Task: estimate the r2SCAN result for NiAg2 (space group I4/mmm).
Answer: volume 15 A^3/atom

Task: estimate the r2SCAN result for GaAlS3 (space group R32).
Answer: reciprocal of the direction-averaged inverse hole effective mass 0.624 m_0, Voigt–Reuss–Hill shear modulus 46.69 GPa, aggregate Young's modulus Y (VRH) 121.6 GPa, C11 178.7 GPa and C12 79.64 GPa

Q: What does r2SCAN give for Ta3WCo2 (space group Fmm2) (+0.75% biaxial strain in the (001) plane)?
A: The volume is 15 A^3/atom.

Task: estimate the PBEsol result for Al5As4Sb (space group I-4) (+1.6% uniaxial strain along [001]).
Answer: energy difference ΔE with respect to the unstrained lattice 1.287 meV per atom and longitudinal stress in uniaxial tension (+) or compression (−) 1.111 GPa

Q: What does PBEsol give for CaRhAl5 (space group P4/mmm) (remark: without LO-TO splitting)?
A: The maximum zone-center phonon frequency (no LO-TO splitting) is 349 1/cm.

Task: estimate the PBEsol result for CsZnAlF6 (space group P312).
Answer: theoretical lowest direct bandgap 5.529 eV

Q: What does PBEsol+D3 give for MgGaAlS3Te (space group P1)?
A: The formation energy from the elements is -1.0 eV/atom.

Task: estimate the N12 result for Mo2Ru (space group Fd-3m).
Answer: density of states within about 0.4 eV of the Fermi energy 0.764 states/eV per atom and Γ-point frequency of the computational cell's topmost phonon branch 377.4 1/cm

Q: What does PBEsol give for AuSn2Sb (space group R-3m) ((0001) in-plane biaxial strain of +1%)?
A: The frequency of the lowest Γ-point optical mode (negative values denote imaginary frequencies) is 73.81 1/cm.

Q: What does HSE12s give for VSi (space group P2_13)?
A: The density of states within about 0.2 eV of the Fermi energy is 0.304 states/eV per atom.

Q: What does r2SCAN give for BaPd2Al (space group Pmmn)?
A: The volume is 24 A^3/atom.

Q: What does r2SCAN give for Sr2SbSnAs (space group P2_1/m)?
A: The formation energy from the elements is -1.0 eV/atom.

Task: estimate the PBEsol+SOC result for ordered Zn0.5Hg0.5SnAs2 (space group I-4) (remark: doubtful: it includes the strain energy of another functional's geometry).
Answer: formation energy from the elements -0.1 eV/atom

Q: What does rMS-RPBEl give for AlGaSe3 (space group Cc)?
A: The formation energy from the elements is -0.7 eV/atom.

Q: What does PBEsol give for Y3Co2Ga (space group P4/mmm) (at the lattice parameters of Sc3Co2Ga)?
A: The mean nearest-neighbour (NN) spacing is 2.715 Å and the first-shell ⟨d⟩ at the Y site is 2.891 Å.

Q: What does AM05 give for MoPd3 (space group I4/mmm)?
A: The density of states within about 0.2 eV of the Fermi energy is 0.754 states/eV per atom and the average band velocity magnitude at EF is 3.818 10⁵ m/s.

Q: What does PBEsol+SOC give for AlTiSiN (space group P63mc)?
A: The density of states within about 0.2 eV of the Fermi energy is 0.601 states/eV per atom.

Task: estimate the vdW-DF-C09 result for Ca2CdIBr5 (space group Cm) (under uniaxial strain of +2.4% in the [010] direction, other dimensions fixed).
Answer: energy difference ΔE with respect to the unstrained lattice 2.674 meV per atom and longitudinal stress in uniaxial tension (+) or compression (−) 1.141 GPa

Q: What does vdW-DF3-opt1 give for CuHg2BS4 (space group I-4) (+1.5% uniaxial strain along [100])?
A: The volume is 19 A^3/atom.

Q: What does r2SCAN give for zinc-blende GaN (space group F-43m)?
A: The lattice parameter a is 4.498 Å, the mass density is 6.112 g/cc, the mean nearest-neighbour (NN) spacing is 1.948 Å, the shortest bond length from N to its first coordination sphere is 1.948 Å and the longest N–neighbour distance in the first coordination sphere is 1.948 Å.
As measured, it has a = 4.52 Å (β) and a density of 6.095 g/cm³ (zincblende).

Task: estimate the PBEsol result for SnPbAuBr7 (space group P1).
Answer: reciprocal of the direction-averaged inverse hole effective mass 0.963 m_0, Voigt–Reuss–Hill shear modulus 7.94 GPa, aggregate Young's modulus Y (VRH) 20.15 GPa, Poisson's ratio (Voigt–Reuss–Hill average) 0.269 and aggregate compressional wave velocity VP 2.082 km s⁻¹

Task: estimate the PET-MAD-S 1.6 (machine-learned potential) result for Nb2W5 (space group R-3m) ((0001) in-plane biaxial strain of +0.5%).
Answer: energy difference ΔE with respect to the unstrained lattice 0.909 meV per atom and average in-plane stress (tensile positive) 1.758 GPa

Q: What does PBEsol give for Mg6LaTi (space group P4/mmm) (remark: not the ground state)?
A: The net magnetization is 0.1 μ_B/atom.

Task: estimate the PBEsol result for Sc2SiO5 (space group I4_1/amd).
Answer: formation energy from the elements -3.3 eV/atom

Task: estimate the r2SCAN result for CaZn3Se4 (space group R3m).
Answer: formation energy from the elements -1.1 eV/atom

Q: What does r2SCAN give for Sn2AsS (space group R-3m)?
A: The formation energy from the elements is -0.2 eV/atom.

Q: What does LDA give for CsKAsH (space group P3m1) (remark: doubtful: it relaxed to a cell whose proportions differ from the given one's by over 8%)?
A: The frequency of the lowest Γ-point optical mode (negative values denote imaginary frequencies) is 56.80 1/cm.

Q: What does HSE06 give for Sn2O3 (space group R-3) (+2.4% biaxial strain in the (0001) plane)?
A: The theoretical energy band gap is 3.1 eV.

Q: What does PBE0-1/3 give for CsNa2Bi (space group Fm-3m)?
A: The theoretical lowest direct bandgap is 1.506 eV.

Q: What does r2SCAN give for Sc2S (space group P6_3mc)?
A: The volume is 21 A^3/atom.

Task: estimate the vdW-DF3-opt1 result for La2AsTe (space group R-3m) (+1% biaxial strain in the (11-20) plane).
Answer: density of states within about 0.2 eV of the Fermi energy 0.431 states/eV per atom, average band velocity magnitude at EF 5.591 10⁵ m/s, energy difference ΔE with respect to the unstrained lattice 2.221 meV per atom and average in-plane stress (tensile positive) 1.157 GPa

Task: estimate the PET-OMat-S (machine-learned potential) result for WRuCoPt (space group Pmmm) (at the lattice parameters of WRuCoNi).
Answer: frequency of the lowest Γ-point optical mode (negative values denote imaginary frequencies) 104.3 1/cm